Simulation summary

Compound  Symmetry  Case  Method  Remark  Result
InAgSe$_{2}$  Imma, No. 74  -  MS1  -  density of states within about 0.4 eV of the Fermi level 0.257 states/eV per atom
BiPd$_{6}$Pb  Cmmm, No. 65  Cmmm configuration  PBEsol  -  density of states within about 0.4 eV of the Fermi level 0.443 states/eV per atom; energy relative to the P4/mmm order 0.540 meV/atom
ordered Ta$_{0.5}$Nb$_{0.5}$SiP  Pm, No. 6  at the lattice parameters of TaNbAs$_{2}$P$_{2}$  LDA  doubtful: a control may not isolate what it is meant to, or may not be quite as described  density of states within about 0.4 eV of the Fermi level 0.470 states/eV per atom
Al$_{5}$Mo  P321, No. 150  -  LDA  -  density of states within about 0.4 eV of the Fermi level 0.232 states/eV per atom
Sn$_{3}$AuPd$_{5}$  P6$_{3}$/mcm, No. 193  -  r2SCAN+SOC  -  density of states within about 0.4 eV of the Fermi level 0.317 states/eV per atom
Ba2Ir2Al7In  P2/m  -  r2SCAN+D3(BJ)  doubtful  density of states within about 0.4 eV of the Fermi level 0.301 states/eV per atom
Sc3RuCoAl3Ga  P-6  -  SCAN+rVV10  -  density of states within about 0.4 eV of the Fermi level 0.529 states/eV per atom
NbW3Se6Te2  P-6m2  +1.6% uniaxial strain along [1-100]  HSE06+D3(BJ)  -  density of states within about 0.4 eV of the Fermi level 0.196 states/eV per atom
Ti8AgAuAl6  I4/mmm  on the lattice of Ti8AgAuGa6  r²SCAN  -  density of states within about 0.4 eV of the Fermi level 0.833 states/eV per atom
W$_{5}$Te$_{8}$  C2/m, No. 12  +1.5% uniaxial deformation along [001]  PBEsol  -  density of states within about 0.4 eV of the Fermi level 0.579 states/eV per atom; energy relative to the unstrained cell 2.077 meV/atom; uniaxial stress, positive in tension 1.834 GPa
Pt$_{3}$MoTe$_{8}$  C2/m, No. 12  -  BEEF-vdW  doubtful: the average over energy may be far from the value at the Fermi level itself, and can even change the other way  density of states within about 0.4 eV of the Fermi level 0.497 states/eV per atom
Pt$_{6}$Rh$_{2}$CoSc$_{3}$  C2/m, No. 12  (001) in-plane biaxial strain of -2.4%  PBEsol  -  density of states within about 0.4 eV of the Fermi level 0.829 states/eV per atom; spin polarisation near the Fermi level -15.53 %; largest spin moment on one atom 1.319 μB; energy relative to the unstrained cell 26.65 meV/atom; mean in-plane stress, positive in tension -12.63 GPa
SnRuMn$_{2}$  F$\bar{4}$3m, No. 216  magnetic configuration: parallel  WC  -  density of states within about 0.4 eV of the Fermi level 1.072 states/eV per atom; spin polarisation near the Fermi level -22.24 %; largest spin moment on one atom 3.437 μB
tetragonal Mo$_{5}$Si$_{3}$  -  under 4 GPa pressure  PBEsol  -  density of states within about 0.4 eV of the Fermi level 0.637 states/eV per atom
Zr3Bi2Sb  Cmcm  -4.5% uniaxial strain along [010], other dimensions held  LDA  -  density of states within about 0.4 eV of the Fermi level 0.661 states/eV per atom
ordered Ta$_{0.5}$Nb$_{0.5}$W$_{0.5}$Mo$_{0.5}$  P4mm, No. 99  -  TM  -  density of states within about 0.4 eV of the Fermi level 0.762 states/eV per atom